{"compound": "the reaction cyclo[C(O)CH2CHCHCHCHCH2CH]* + O* → cyclo[C(O)CH2CHCHCHCHCHCH]* + OH* on Cu(111)", "method": "RPBE//rev-vdW-DF2", "remark": "not checked against measurements", "energy of reaction with all species adsorbed separately [eV]": -0.41}
{"compound": "SiBrI3* → SiBrI2* + I* on the Si-terminated NbSi2(10-12) surface", "method": "rev-vdW-DF2", "remark": "not checked against measurements", "energy of reaction with all species adsorbed separately [eV]": -1.65}